First-principles data

* Cd$_7$ZnS$_5$Se$_3$ (P3m1), substitutional As impurity at the Se site (AsSe) (site 1 of 3), 1 of 9 replaced: HSE06 calculated max. energy gap near E$_F$ 1.167 eV, calculated energy gap between occupied and unoccupied states 0.000 eV
* CsCu$_3$O$_2$ (P$\bar{3}$m1), substitutional Pt impurity at the Cu site (PtCu), x_Pt = 5.56%: PBEsol (remark: doubtful: the moment doesn't fit the electron count, so bands are partly filled on this k-mesh) total spin moment m$_s$ of the cell 0.534 Bohr magnetons, largest single-site spin moment (m$_{max}$) 0.146 Bohr magnetons
* Ni$_2$AuZn (P4/mmm): PBEsol+DMFT highest long-lived on-site d-electron moment in the paramagnetic (PM) phase 0.245 Bohr magnetons, maximum equal-time d-shell moment 0.975 Bohr magnetons
* Al$_4$PAs$_3$ (I$\bar{4}$2m), neutral Al-on-P antisite (AlP), calculated in a cell of 64 atoms: PBEsol total spin moment m$_s$ of the cell 2 Bohr magnetons, largest single-site spin moment (m$_{max}$) 0.324 Bohr magnetons
* YFeGe (I4/mmm), (100) facet, 6.0 Å thick film: HSE06 DOS within ~0.2 eV of E$_F$ 0.435 states/eV per atom, degree of spin polarisation around E$_F$ 28.33 %, largest single-site spin moment (m$_{max}$) 2.818 Bohr magnetons
* Ga6AlSb7 (Cm), neutral Ga vacancy (site 6 of 6), 42-atom cell: r2SCAN (remark: doubtful) total spin moment m$_s$ of the cell 1 Bohr magnetons
* PdSiS$_3$ (C2/m), substitutional Au impurity at the Pd site (AuPd), 1 of 6 replaced: TPSS (remark: doubtful: the moment doesn't fit the electron count, so bands are partly filled on this k-mesh) total spin moment m$_s$ of the cell 0.856 Bohr magnetons, largest single-site spin moment (m$_{max}$) 0.250 Bohr magnetons
* NbMo$_3$C$_2$N$_2$ (P$\bar{6}$m2), neutral Nb-on-Mo antisite (NbMo) (next to 3 C and 3 N), 32-atom host supercell, chemical potentials taken from the elemental phases: r2SCAN formation energy -0.9 eV
* Ta$_4$MoW$_3$N$_4$ (I4mm): r2SCAN formation energy per atom -0.9 eV per atom
* AuAl (P63/mcm), (0001) surface, 7.1 Å film: HSEsol work function φ 4.7 eV
* MnFeAs (F$\bar{4}$3m), (110) facet, 5.7 Å thick film: PET-OMat-S (machine-learned potential) γ$_{surf}$ 1.5 J m-2
* Mg$_4$La$_5$Ag (P4/mmm), substitutional In impurity at the Ag site (InAg), 1 of 4 replaced: PBEsol DOS within ~0.4 eV of E$_F$ 1.031 states/eV per atom
* Cd$_4$MgZn$_3$S$_2$Te$_6$ (Cm): BEEF-vdW (remark: doubtful: it includes the strain energy of another functional's geometry) energy of mixing ΔE$_{mix}$ (reference states: Cd$_2$Zn$_2$STe$_3$ and Cd$_2$Mg$_2$STe$_3$, both in space group P3m1) -20.30 meV atom⁻¹
* Fe$_3$SnC (Pm$\bar{3}$m), substitutional In impurity at the Sn site (InSn), 1 of 8 replaced: PBEsol degree of spin polarisation around E$_F$ -2.19 %, largest single-site spin moment (m$_{max}$) 0.457 Bohr magnetons
* CuAl3 (R-3m): r2SCAN V/N 15 Å³/atom
* ScIn$_2$S$_4$ (Imma), neutral Sc interstitial ($\mathrm{Sc_{i}}$), 28-atom host supercell, chemical potentials taken from the elemental phases: PBEsol formation energy -2.7 eV